compound & space group & system & method & remark & result \\
\hline
the gas-phase reaction WF6 + SiF(OH)(OSiH3)2 → W(OSiF(OSiH3)2)F5 + HF & - & second reactant: a molecular model of a silanol beside a fluoride; surface modeled: silica & PBE0-D3(BJ)//ωB97X-D3(BJ) & not checked against measurements & Δ$_{r}$H(298 K) -9.0 kJ/mol \\
CF$_{3}$⁺ + HfCl$_{3}$ + 2e⁻ fragmentation channel of gas-phase Hf(CF$_{3}$)Cl$_{3}$ under electron impact & - & - & B2GP-PLYP-D3(BJ)//ωB97X-D3(BJ) & not checked against measurements & minimum energy thermochemically required for the reaction at 0 K 12.21 eV \\
gaseous Si(SiMe3)F2 & - & name: difluoro(trimethylsilyl)silicon & r²SCAN-D4//ωB97X-D3(BJ) & not checked against measurements & vertical ionization energy 7.74 eV; VEA 0.75 eV; adiabatic electron affinity 1.36 eV; vertical photodetachment energy of the anion 1.83 eV \\
clean Ge(100)-p(2×2) surface with asymmetric dimers & - & Cl atom (in Cl3Hf; bonded to Hf; Cl-Hf 2.30 Å) of the adsorbed product of the step HfCl4 → HfCl3* + Cl*, adsorbed at an areal density of 0.78/nm² & r²SCAN ΔSCF on r²SCAN+rVV10 geometries & its lab check passed, but had no case like this; the product may have lower forms; less sure, as electrons probably drifted into a level that the hole pulls down & Cl 2p3/2 binding energy (referenced to the vacuum level of the adsorbate-free surface, calibrated to one measured line) 204.32 eV \\
clean Si(001)-(2×1) & - & neutral Sb atom on Si's site, lateral cell area of 2.36 nm² & HSE06-D3(BJ)//r²SCAN+rVV10 & r2SCAN+rVV10 missed its lab check; its electronic state is in doubt & ΔE(9→top), negative when favorable -1.58 eV; second-layer (first subsurface layer) segregation energy, referenced to the ninth layer, negative if favourable -0.43 eV; E(layer 3, between dimer rows) − E(layer 9) -0.33 eV; layer-9-to-layer-3 segregation energy, beneath-dimer-row position, negative values favour segregation -0.11 eV; segregation energy from the ninth to the fourth atomic layer (between the dimer rows), negative if favourable -0.31 eV; ΔE$_{seg}$ (L9 → L4, sub-dimer-row site), <0 favourable -0.22 eV \\
RuAl & Pm-3m & antiphase boundary on (110), with a shift of 1/2[1-11], after sliding sideways from the ideal structure, under 3% tensile strain along the plane's normal, counting the work against that constant stress & RPBE on r²SCAN geometries & the same calculation in r2SCAN missed its lab check & planar fault energy 361 mJ/m² \\
isolated neutral H–Pd atom pair & - & spin-polarized (unrestricted), lowest state found & scalar-relativistic r²SCAN & - & ⟨S**2⟩ at r = 1.2 Å 0.75; ⟨S**2⟩ at r = 1.3 Å 0.75 \\
acid dissociation [Co(C$_{6}$H$_{6}$O$_{7}$)(H$_{2}$O)$_{3}$] ⇌ [Co(C$_{6}$H$_{5}$O$_{7}$)(H$_{2}$O)$_{3}$]⁻ + H⁺ in water & - & ligand, in any protonation state: citrate & ωB97M-V/SMD//B3LYP-D4 with 12 explicit outer waters & this method missed its lab check; the method's mean absolute error on like measurements is 1.6 log units & −log K$_{a}$ at 25 °C 4.1; standard Gibbs free energy change for the reaction at 25 °C 23.6 kJ/mol \\
the gas-phase reaction HN(CH3)2 → CH3NCH2 + H2 & - & - & RPBE//PBE0-D3(BJ) & the same calculation in ωB97M-V missed its lab check on main-group barriers & ΔH‡(298 K), single step 381.2 kJ/mol \\
H_i close to the Si(001)–Si$_{4}$O$_{5}$N$_{2}$ boundary & - & 1.9 Å from interface 2 in a-Si$_{4}$O$_{5}$N$_{2}$, bonded to 1 N for q = +1 and to 1 Si for q = -1 & HSE06 & one site in one model; shallow levels aren't counted; its depth differs with its charge & stable defect charge at E$_{F}$ − E$_{V}$ = 0, with E$_{V}$ that of Si 1 e; equilibrium defect charge for the Fermi level at E$_{C}$ of Si -1 e \\
interstitial hydrogen in amorphous gallium zinc oxide (Ga:Zn = 1:1) & - & charge -1, H coordinated by 2 Zn (1.58 Å, 1.68 Å), nearest-neighbour O of H at 2.50 Å & r2SCAN & a learned potential made the glass; this method's wavenumbers just missed their lab check & highest-frequency H vibrational mode (harmonic) 1796 cm⁻¹; Bader charge of the hydrogen atom -0.39 e \\
Mn at the Cu(001)/TiN(001) coincidence interface & - & 1 solute per 0.83 nm², 13:9 surface unit cell match, twist angle 33.7°, TiN strain 1.5% and 1.5% & r2SCAN & not checked against measurements; an idealized interface, with no sites tried inside the TiN & free-surface segregation energy, solute on the TiN fracture surface, referenced to a substitutional site in bulk copper (negative if bound) 1.83 eV \\
the aqueous conversion of [MoO(OH)5]²⁻ (distorted octahedral, doublet) to [MoO2(OH)3]²⁻ (trigonal bipyramidal, doublet) & - & balanced by liquid water & PBE0-D3(BJ)/SMD//B3LYP-D4 with no outer waters & not checked against measurements & Gibbs energy change under standard-state conditions at 25 °C -18.6 kJ/mol \\
Ru in place of one Al atom 5.3 Å below the Al-terminated Al3Ta(110) surface & - & - & rev-vdW-DF2 & - & height of the ruthenium atom over the uppermost atoms of the pristine surface -5.36 Å; shift of Ru from its lattice site 0.03 Å; closest ruthenium–aluminum contact distance 2.65 Å; closest ruthenium–tantalum contact distance 2.85 Å; Bader effective charge of Ru -2.18 e; Δr$_{max}$ (host atoms) 0.14 Å \\
isolated neutral Na–Tl atom pair & - & putative electronic ground state & scalar-relativistic r²SCAN & - & ΔE from the lowest to the next-lowest electronic configuration found at R = 2.6 Å 0.15 eV; ΔE from the lowest to the next-lowest electronic configuration found at R = 2.8 Å 0.02 eV \\
reduced-density amorphous InGaZnO$_{4}$ (ρ = 5.24 g cm⁻³) & - & O atom (bonded to 2 In and 1 Ga; 3.74 Å from the defect) at an O vacancy (charge +2; the missing O was bonded to 2 Ga and 1 Zn; nearest metals Zn at 1.7 Å, Ga at 2.6 Å, Ga at 2.8 Å, Ga at 3.6 Å and Ga at 3.7 Å) & HSE06 on r²SCAN geometries & such values missed their lab check; a learned potential made the glass; includes a lasting rearrangement of the glass & C_Q (e²qQ/h) of ¹⁷O 5.47 MHz \\
gaseous GeCl3 & - & name: trichlorogermyl radical & binary-encounter-Bethe (BEB) theory on Hartree-Fock orbitals with an ωB97M-V threshold & not checked against measurements & electron kinetic energy at the ionisation cross-section peak (E$_{peak}$) 69 eV \\
[Mn(NH$_{2}$OH)(H$_{2}$O)$_{5}$]2+ in water & - & octahedral, sextet, ligand bound by 1 O on N, protonated at amine N; ligand, in any protonation state: hydroxylamine & B3LYP-D4/C-PCM with no outer waters & - & bond length from Mn to the ligand's O on N 2.097 Å; min. Mn–water bond length 2.219 Å; maximum Mn–O(water) bond length 2.267 Å \\
CH$_{3}$C(CH$_{3}$)NH on the (111) surface of rhodium & - & - & rev-vdW-DF2 & this method missed its lab check & chemisorption or physisorption energy (negative if bound) -1.61 eV; formation energy referenced to gas-phase CH$_{4}$, NH$_{3}$ and H$_{2}$ 1.51 eV \\
unsupported (101) nanosheet comprising 6 cationic layers of orthorhombic Pca21-Hf$_{0.5}$Zr$_{0.5}$O$_{2}$ & - & P ∥ c, alternating Hf/Zr planes, 1 × (OH⁻ on the P+ face, H⁺ on the P− face) adsorbed per 37 Å² & r²SCAN+rVV10 & not checked against measurements & average bond length in cation layer 1 from the positive polar surface 2.076 Å; average bond length in cation layer 2 from the positive polar surface 2.169 Å; average bond length in cation layer 3 from the positive polar surface 2.151 Å; average bond length in cation layer 4 from the positive polar surface 2.141 Å; average bond length in cation layer 5 from the positive polar surface 2.134 Å; average bond length in cation layer 6 from the positive polar surface 2.071 Å \\
gas-phase dissociation Si(iPr)F2 → Si(iPr)F + F & - & - & r²SCAN-D4//ωB97X-D3(BJ) & not checked against measurements & 0 K bond dissociation energy 5.51 eV \\
amorphous Al$_{2}$O$_{3}$ with 7.2×10¹⁴ OH/cm² & - & tricarbonyl(cycloheptatriene)molybdenum adsorbed on a full inhibitor layer of (dimethylamino)trimethylsilane (bound by SiMe3(NMe2) + H* → SiC3H9* + C2H7N; 2.7 per nm²), less one molecule per cell,, slab cell with a surface area of 1.11 nm² & transition-state theory on HSE06-D3(BJ)//r²SCAN+rVV10 & not checked against measurements; one patch of a glass that a learned potential made; the slab has a lower form; with estimated vibrations & Arrhenius E$_{a}$ for molecular desorption at 250 °C 0.99 eV; log10 of the molecular desorption rate constant in s⁻¹ at 150 °C 8.1; log10 of the molecular desorption rate constant in s⁻¹ at 250 °C 10.4; log10 of the molecular desorption rate constant in s⁻¹ at 350 °C 11.9 \\
bare ruthenium(0001) & - & reaction [C11H19O2]* + Ru(tmm)(CO)3 → [C11H19O2]Ru(tmm)(CO)2* + CO (Ru(tmm)(CO)3 = tricarbonyl(trimethylenemethane)ruthenium) at a full inhibitor layer of 2,2,6,6-tetramethyl-3,5-heptanedione (enol) (bound by Hthd → C11H19O2* + ½ H2; 1.9 per nm²), slab cell with a surface area of 1.57 nm² & r²SCAN+rVV10 & not checked against measurements & reaction energy to the adsorbed products, relative to the separated reactants 1.56 eV; ΔE, separated reactants → separated products 1.79 eV \\
bond scission of adsorbed MoF$_{5}$ that gives MoF$_{4}$* and F* on molybdenum (321) & - & - & harmonic transition-state theory on optB88-vdW//rev-vdW-DF2 & the same calculation in rev-vdW-DF2 missed its lab check on barriers; it probably has a faster way to split & log10(k$_{f}$/s⁻¹) at 200 °C 12.5; log10(k$_{f}$/s⁻¹) at 300 °C 12.5; log10(k$_{f}$/s⁻¹) at 400 °C 12.5; log10 of the backward rate constant in site⁻¹ s⁻¹ at 300 °C and unit coverages -0.3; base-10 logarithm of the reactive sticking coefficient at 300 °C 0.0 \\